Simulation summary

Calculations on a Pd-for-Au substitution (Pd(Au)) in Au2In intermetallic (I4/mmm, no. 139) (sublattice concentration 1/18) with DFT (PBEsol) yield a density of states within about 0.4 eV of the Fermi level of 0.329 states/eV per atom.

With r2SCAN+rVV10, we obtain for a Fe-for-Mg substitution (Fe(Mg)) in trirutile magnesium ditantalate (sublattice concentration 1/4) a net spin moment of the cell of 4 μB and a largest spin moment on one atom of 3.547 μB.

With DFT-LDA, we obtain for Ni3Ge (nickel germanide) (Pmmn, no. 59) (remark: doubtful: it includes the strain energy of another functional's geometry) a formation energy of -0.26 eV per atom. When Ni3Ge (Pm-3m) is measured, the formation enthalpy is -117 kJ/mol.

Calculations on a (110) slab of Mg3La4Ge (magnesium lanthanum germanide) (P4/mmm, no. 123) (film thickness 8.3 Å) with PET-MAD-S 1.6 (machine-learned potential) yield a surface energy of 0.85 J/m².

Calculations on A15 V3Al with SCAN+rVV10 yield a density of states within about 0.4 eV of the Fermi level of 1.181 states/eV per atom, a spin polarisation near the Fermi level of -13.58 % and a largest spin moment on one atom of 0.514 μB.

Calculations on a (001) slab of AuAsTe (C2/m, no. 12) (film thickness 19.7 Å) with hybrid DFT (HSE06) yield a density of states within about 0.2 eV of the Fermi level of 0.159 states/eV per atom.

Calculations on a (100) slab of Cu4Al intermetallic (P2_1/m, no. 11) (film thickness 8.4 Å) with DFT (r2SCAN) yield a work function of 4.25 eV.

With DFT (r2SCAN), we obtain for a (10-10) slab of Mg2Cu3P (magnesium copper phosphide) (P6_3/mmc, no. 194) (film thickness 4.3 Å) a work function of 3.80 eV.

Calculations on Cu substituting for Zn in YZnGe (P63/mmc) (1 in 12) with DFT (r2SCAN) yield a lattice constant a of 4.182 Å, a lattice constant c of 15.90 Å, a mean distance from the doped site to its 3 nearest neighbours of 2.425 Å and a change in volume per atom of -0.297 %.

Calculations on the (11-20) surface of SrLaIr2Ga2 (P-3m1) (6.4 Å film) with DFT (PBEsol) yield a surface energy of 1.22 J/m².

With hybrid DFT (HSE06), we obtain for a (100) slab of D022 MoNi3 (I4/mmm, no. 139) (film thickness 5.3 Å) a density of states within about 0.2 eV of the Fermi level of 0.600 states/eV per atom.

Calculations on a neutral Ni-on-Rh antisite defect (Ni(Rh)) in NiRh2Al3 intermetallic (P-3m1, no. 164) (36-atom supercell, referenced to the pure elements) with SevenNet-0 (machine-learned potential) yield a formation energy of 0.97 eV.

Calculations on a neutral Bi vacancy defect (v(Bi)) (site 2 of 2) in TiBi2FeO6 (titanium bismuth iron oxide) (R3, no. 146) (30-atom supercell) with r2SCAN+rVV10 yield a net spin moment of the cell of 15 μB and a largest spin moment on one atom of 4.046 μB.

Calculations on Ti3Nb3GeSi2 (P-62m, no. 189) with PET-MAD-S 1.6 (machine-learned potential) yield a shear modulus (Hill average) of 87.06 GPa, a Young's modulus (Hill average) of 221.7 GPa, an elastic constant C11 of 281.1 GPa, an elastic constant C12 of 99.02 GPa, an elastic constant C13 of 117.4 GPa and an elastic constant C33 of 239.8 GPa.

Calculations on a (110) slab of Y5Te (yttrium telluride) (P4/mmm, no. 123) (film thickness 8.0 Å) with DFT (PBEsol) yield a density of states within about 0.2 eV of the Fermi level of 1.512 states/eV per atom.

With DFT (PBEsol), we obtain for a Cu-for-Fe substitution (Cu(Fe)) in Hf2Fe2Zn intermetallic (P4/mbm, no. 127) (sublattice concentration 1/12) (remark: doubtful) a net spin moment of the cell of 1.106 μB.

Calculations on a Ga-for-Sn substitution (Ga(Sn)) (next to 4 Hf, 4 Nb and 1 Zr) in HfZrNb2Sn2 intermetallic (I4mm, no. 107) (sublattice concentration 1/10) with PET-MAD-S 1.6 (machine-learned potential) yield a substitution energy of -0.33 eV.

With DFT (r2SCAN), we obtain for Sc2Pt3Al intermetallic (R-3m, no. 166) a density of states within about 0.4 eV of the Fermi level of 0.497 states/eV per atom.

With WC, we obtain for a (010) slab of TiMo intermetallic (Pmmn, no. 59) (film thickness 14.1 Å) a density of states within about 0.2 eV of the Fermi level of 1.173 states/eV per atom.

Calculations on FePd3 (P63/mmc) with DFT (PBEsol) yield a density of states within about 0.4 eV of the Fermi level of 0.876 states/eV per atom, a spin polarisation near the Fermi level of -41.95 % and a largest spin moment on one atom of 3.287 μB. Experiment gives FePd3 (Cu3Au type, Pm-3m) an ordered moment of 2.73 μB (for Fe, 300 K, neutron diffraction and magnetization).

With HISS, we obtain for AuCuSi2 (gold copper silicide) (P2/m, no. 10) a density of states within about 0.4 eV of the Fermi level of 0.108 states/eV per atom.

With HISS+SOC, we obtain for a (100) slab of BaRhPtIn2 intermetallic (P4/nmm, no. 129) (film thickness 7.0 Å) (remark: doubtful: it includes the strain energy of another functional's geometry) a surface energy of 0.91 J/m².

Calculations on the (010) surface of SrLaO4 (Cm) (10.1 Å film) with HISS yield a calculated band gap of 0.00 eV.

With SOGGA, we obtain for a neutral H interstitial in Zn3GaO4 (I-42m) (32-atom cell) a density of states within about 0.4 eV of the Fermi level of 0.094 states/eV per atom.

Calculations on a neutral Ce vacancy defect (v(Ce)) in CeAl2Ge2 (cerium aluminum germanide) (P-3m1, no. 164) (30-atom supercell, referenced to the pure elements) with hybrid DFT (HSE06) (remark: doubtful: it includes the strain energy of another functional's geometry) yield a formation energy of 1.08 eV.

Calculations on Mg3ZnCd2S3Se3 (Cm) with PET-OMAD-S (machine-learned potential) yield a bulk modulus of 54 GPa.

With DFT (r2SCAN), we obtain for a P-for-Ge substitution (P(Ge)) (site 2 of 3) in Ge2Si (C222_1, no. 20) (sublattice concentration 1/32) a substitution energy of 0.46 eV.

With optB88-vdW, we obtain for an Al-for-Sn substitution (Al(Sn)) in NbSnS2Se2 (P-3m1, no. 164) (sublattice concentration 1/4) a density of states within about 0.4 eV of the Fermi level of 0.348 states/eV per atom.

Calculations on the (100) surface of Pd4Au2Cu5 (C2/m) (12.8 Å film) with DFT-LDA (remark: doubtful) yield a density of states within about 0.2 eV of the Fermi level of 0.381 states/eV per atom.

Calculations on BaSr2Zr2PbO9 (P3m1, no. 156) with DFT (r2SCAN) (remark: doubtful) yield a hole mass (harmonic mean over directions) of 1.283 m_e.

With DFT (PBEsol), we obtain for a slab model of the (110) surface of Ta3Pt4 intermetallic (around 7 angstroms thick, outermost tantalum swapped out for molybdenum) a mean distance to the nearest neighbour of 2.625 Å, a height between the outermost atoms of 4.634 Å and a distance from a replaced site to the nearest atom of the rest of the film of 2.575 Å.

Calculations on Nb2VCr intermetallic (Cmmm, no. 65) with SOGGA11 yield a calculated band gap of 0.00 eV.